First-principles data

compound, system, method, remark, ¹⁷O quadrupole coupling constant (C_Q) [MHz], EFG tensor asymmetry
amorphous InGaZnO4 (cooled at 3 K/ps), "O atom (bonded to 1 Ga and 3 Zn; 3.39 Å from the defect) at interstitial H (charge -1; as H on metal; nearest metals Zn at 1.6 Å, Zn at 1.7 Å, Ga at 2.7 Å, In at 2.9 Å and In at 3.3 Å)", DFT-r2SCAN, such values missed their lab check; a learned potential made the glass; usually not the lowest form at this charge, -2.59, 0.38